Computed values

Compound  Case  Method  Bond length from Ca to the ligand's carboxyl O [Å]  Bond length from Ca to hydroxide [Å]  Shortest bond length from Ca to water [Å]  Longest bond length from Ca to water [Å]
[Ca(C₂O₄)(OH)(H₂O)₆]⁻(aq)  distorted dodecahedral, singlet, ligand bound by 1 carboxyl O; ligand, in any protonation state: oxalate  B3LYP-D4/C-PCM with no outer waters  2.383  2.407  2.444  2.631